Within PBEsol ΔSCF on r2SCAN+rVV10 geometries, a surface Hf atom (bonded to 6 O, and to Cl of the adsorbate; 1.2 Å below the adsorbate-free surface's top heavy atom) beside reacted SiCl4 (split into Cl3Si (on Hf and O) and Cl (on Hf)) on bare (001) surface of monoclinic HfO2 (adsorbed at an areal density of 0.95/nm²) (remark: its lab check passed, but had no case like this; the surface is metastable, as it has a lower form; includes a rearrangement of the slab; other products may be lower; less sure for a transition metal in a compound) is found to have a Hf 4f7/2 binding energy shift relative to the substrate peak of 0.39 eV.

Ga_Ti in Ti5Si3(0001) (Si/Ti-terminated, site depth 1.1 Å) was studied in RPBE on rescaled rev-vdW-DF2 geometries (remark: the same calculation in rev-vdW-DF2 missed its lab check on pure metals), where its substitution energy of Ga for Ti (Ga referenced to gas-phase GaH3 minus 3/2 H2, Ti to solid Ti) equals 0.36 eV.

Within ωB97M-V/SMD//B3LYP-D4, the fourth transition state in the aqueous oxidation of the Si-Si bond of SiF3-SiH2SiH3 (a cluster model of silicon) by HO2⁻ (3 further explicit waters, etchant at 1 mol/L, multistep oxidation; at this point: 2 Si-O bonds form, Si-Si breaks, O-O breaks and H transfer) is found to have a Wiberg index of the scissile Si–Si bond to the leaving group of 0.63, a net atomic charge of the silicon centre from intrinsic atomic orbitals of 1.78 e and an IAO partial charge of the leaving silicon atom of 0.12 e.

Within optB88-vdW//rev-vdW-DF2, NH3 adsorbed on Mo(321) precovered with 6.3 Br per nm² (1.11 nm² cell) (remark: the same calculation in rev-vdW-DF2 missed its lab check on clean surfaces; the layer rearranges into a higher form than its reference, and a lower one may exist) is found to have a binding energy to the surface (negative if bound) of -1.09 eV and an adsorption energy difference from the bare surface (positive if weaker) of 0.10 eV.

Within DFT-HSE06, a calcium–vacancy defect pair (CaAl–VO) in alpha-Al2O3 in R-3c, #167 (global-minimum configuration found for each charge state) (remark: the supercell may bias an open shell's anisotropy; not checked against measurements) is found to have a formation energy sensitivity to equibiaxial tensile strain in the (001) plane for the defect with charge 0, ∂E_form/∂ε of -281 meV/%, a strain derivative of the defect formation energy for uniaxial stress along [100] (tensile strain positive), charge state 0, minimum over defect orientations of -118 meV/% and a dE_f/dε for uniaxial stress ∥ [100] (ε > 0 in tension, q = 0, max. over orientations) of -71 meV/%.

the reaction Co(acac)2* → Co(CH3C(O)CHC(CH2)O)(acac)* + H* on Co/Si-terminated CoSi(100) precovered with 1.9 acac per nm² (1.56 nm² cell, acac: acetylacetonate) was studied in harmonic transition-state theory on optB88-vdW//rev-vdW-DF2 (remark: the same calculation in rev-vdW-DF2 missed its lab check on clean surfaces' barriers; any barrier to entering the layer is left out; may be too fast, as any rise to the separated fragments isn't counted), where its log10(s_r) at 300 °C, with s_r the reactive sticking coefficient without blocking by the layer equals -5.5.

Within HSE06 ΔSCF on r2SCAN+rVV10 geometries, an O atom (in OH; bonded to H, and to Si of the surface) of reacted H2O (split into OH (on Si) and H (on C)) on clean 4H-SiC(11-20) surface (adsorbed at an areal density of 0.93/nm²) (remark: other products may be lower) is found to have a BE(O 1s) relative to E_vac of the surface prior to adsorption (single-line experimental calibration) of 536.47 eV.

the gas-phase ligand exchange MoH2(EtCp)2 + SiH2Cl2 → MoH(EtCp)2Cl + SiH3Cl was studied in ωB97X-D3(BJ), where its entropy change from separated reactants to the transition state on the singlet potential energy surface at 298 K and 1 bar equals -186.6 J/(mol K) and its zero-point energy of the singlet transition state relative to the separated reactants equals 3.5 kJ/mol.

Within PBE0-D3(BJ)//ωB97X-D3(BJ), the gas-phase dissociative ionization e⁻ + TePhCl → TePh⁺ + Cl + 2 e⁻ (remark: not checked against measurements) is found to have a thermodynamic threshold energy at 0 K of 10.44 eV.

Within PBEsol ΔSCF on r2SCAN geometries, a magnesium–oxygen defect pair (MgGa–OP) in GaP (charge 0, atom: Mg with 1 O at 2.10 Å and 3 P at 2.52 Å, part of the defect) (remark: such values missed their lab check, which had only other elements; one k-point can split like atoms by about 0.3 eV; the frozen core may make Mg's shifts 10 to 20% too large) is found to have a Mg 2p core-level shift with respect to Mg_Ga in the -1 charge state of 1.23 eV.

Within B2GP-PLYP-D3(BJ)//ωB97X-D3(BJ), the gas-phase dipolar dissociation AsH2(NiPr2) + e⁻ → AsH2⁻ + NiPr2⁺ (rearranged) + e⁻ (remark: not checked against measurements) is found to have a thermodynamic threshold energy at 0 K of 5.65 eV.

A phosphorus–vacancy defect pair (PSi–VSi) in quartz (SiO2) in P3_221, #154 (μ_tot(q = 0) = 1 μB, μ_tot(q = -1) = 0 μB, q = -1 in a metastable atomic configuration) was studied in DD-r2SCAN (remark: the carrier moves to other atoms on the way, and a lower barrier may exist; one vibration describes it poorly; such barriers missed their lab check, and real ones can be far lower), where its nonradiative hole capture barrier in the Marcus approximation, charge state -1 before capture equals 1.72 eV.

Within DLPNO-CCSD(T)/CBS//B3LYP-D4 plus ωB97M-V/SMD solvation, the aqueous oxidation of the Si-Si bond of SiH2(SiH3)-SiH3 (a cluster model of silicon) by H2O2 (4 further explicit waters, etchant at 1 mol/L, multistep oxidation) (remark: this method missed its lab check; the change with temperature is unreliable) is found to have a log10(k_Eyring/s⁻¹) per bond at 80 °C with 1 mol/L etchant of -7.0.

the reaction CO* → C* + O* on Ru/Si-terminated CsCl-type RuSi(110) precovered with 14.4 Si per nm² (0.97 nm² surface supercell) was studied in r2SCAN+rVV10//rev-vdW-DF2 (remark: the same calculation in rev-vdW-DF2 missed its lab check on clean surfaces' barriers; the surface itself rearranges), where its E_TS − E(separately adsorbed products) equals 3.40 eV, its transition-state energy referenced to the vapor-phase reactant equals 0.52 eV and its ΔE_TS relative to the clean surface (gas-phase reference for both) equals -0.48 eV.

Within rev-vdW-DF2, the bond scission of adsorbed HCHO that gives HCO* and H* on iridium (100) is found to have a TS C···H distance (bond cleavage) of 1.35 Å, a magnitude of the TS imaginary frequency with the slab atoms held fixed of 261 cm⁻¹, a Q_ads^TS (Bader, net) of -0.54 e and a ZPE correction to E_a,fwd of -0.04 eV.

He trapped at a vacancy in Pd in Fm-3m (He next to 12 Pd, including the vacancy's formation, He taken from He gas) was studied in RPBE on rescaled r2SCAN geometries (remark: not checked against measurements; run without spin, though r2SCAN would give the crystal moments), where its dissolution energy neglecting zero-point vibrations equals 2.19 eV and its ΔE_sol (with r2SCAN ZPE correction) equals 2.26 eV.